Computed values

Task: estimate the PBEsol result for the (111) surface of cubic IrRh3 (#221) (8.8 Å film) (remark: doubtful).
Answer: average DOS within approximately ±0.2 eV of the Fermi level 1.361 states/eV per atom